| Compound | Space group | Case | Functional | Remark | Result |
|---|---|---|---|---|---|
| cubic BP | - | Si on the P site (Si$_{P}$), charge state -1, free-carrier scattering neglected | PBEsol (partly with r2SCAN force constants) + T-matrix and Boltzmann transport | the same calculation in r2SCAN missed its lab check on dopants that give free carriers; the change in the bonds probably reaches beyond the atoms calculated | threshold defect concentration (lowering the lattice thermal conductivity at 300 K by 10%) 1.4e+20 cm⁻³ |
| F on O's site in a stack of amorphous HfO2 between TiN(001) electrodes with 5.2 more O per nm² | - | 5.2 Å from the electrode's outer plane at interface 1, in the amorphous HfO2, at a site bonded to 3 Hf, 8.6×10¹³ per cm² | LAK | one site in one model | number of Bader electrons that the electrode gains from the defect 0.47; Bader charge of the F atom -0.82 e |
| P21/c Hf$_{0.5}$Zr$_{0.5}$O$_{2}$ | - | epitaxially strained to the (111) plane of the polar phase at 0% biaxial strain, in its own lowest-energy orientation, single Hf$_{16}$Zr$_{16}$O$_{64}$ SQS | HSE06 on r2SCAN+rVV10 geometries | not checked against measurements; the monoclinic phase is strongly distorted | computed band gap 6.0 eV |
| a-Si$_{3}$N$_{4}$ with 4.3 NH$_{2}$/nm² and 4.3 NH/nm² | - | tris(acetylacetonato)ruthenium adsorbed, A = 2.33 nm², P = 10 Pa | transition-state theory on HSE06-D3(BJ)//r2SCAN+rVV10 | not checked against measurements; one patch of a glass that a learned potential made; the slab has a lower form | log10 of the equilibrium fractional coverage by the intact molecule, ignoring reactions (250 °C) -4.6 |
| melt-quenched amorphous InGaZnO$_{4}$ (quench rate 270 K/ps) | - | Zn atom (bonded to 5 O; 3.59 Å from the defect) at an O vacancy (charge 0; the missing O was bonded to 1 Ga and 2 Zn; nearest metals Ga at 1.5 Å, Zn at 1.7 Å, Zn at 1.9 Å, Ga at 2.7 Å and Ga at 2.7 Å) | HSE06 on r2SCAN geometries | such values missed their lab check; a learned potential made the glass; includes a lasting rearrangement of the glass | quadrupole coupling C_Q of ⁶⁷Zn 19.1 MHz |
| RhAl | Pm-3m, No. 221 | Cr substituting for Rh at the (110) antiphase boundary, shift vector 1/2[1-11], laterally offset from the ideal fault structure | DFT-r2SCAN | not checked against measurements | segregation energy (on the site nearest the fault plane, negative if bound) -0.332 eV |
| gaseous Mo(CO)4(PH3) | - | name: tetracarbonyl(phosphine)molybdenum | ωB97M-V//ωB97X-D3(BJ) | - | change in the cation's energy on relaxing from the neutral's geometry -0.33 eV; change in the anion's energy on relaxing from the neutral's geometry -0.13 eV |
| wz-Ga$_{0.75}$Sc$_{0.25}$N with a cation-site Al concentration of 8.33% | - | zero pressure, one Ga$_{32}$Sc$_{12}$Al$_{4}$N$_{48}$ SQS | DFT-HSE06 | this method missed its lab check | computed band gap (counting any defect levels) 3.8 eV |
| adsorbed CH$_{3}$C(O)CHCCH$_{2}$ on Si-terminated NiSi$_{2}$(111) | - | - | rev-vdW-DF2 | - | zero-point energy change on adsorption 0.07 eV; net Bader charge on the adsorbate -2.10 e; work function change on adsorption (one adsorbate per 1.15 nm²) -0.40 eV; highest harmonic wavenumber of the adsorbate 3040 cm-1 |
| reaction OsI$_{2}$(g) + e⁻ → OsI⁺(g) + I⁻(g) + e⁻ | - | - | B2GP-PLYP-D3(BJ)//ωB97X-D3(BJ) | not checked against measurements | thermochemical threshold energy at 0 K 8.29 eV |
| gas-phase ion-pair formation e⁻ + GeH2(vinyl) → GeH(vinyl)⁺ (rearranged) + H⁻ + e⁻ | - | - | ωB97M-V//ωB97X-D3(BJ) | not checked against measurements | thermochemical threshold energy at 0 K 8.75 eV |
| a 3-atom Cu cluster on monolayer 1T-HfS2 | - | lowest flat-lying form | r2SCAN+rVV10 | the flat form isn't level | shortest Cu-Cu distance within the cluster 2.32 Å; shortest distance to a surface S atom 2.23 Å; net Bader charge on the cluster 0.77 e; net Hirshfeld spin moment on the cluster 0.0 μB; adhesion energy against the free cluster frozen in this shape (positive if bound) 3.68 eV |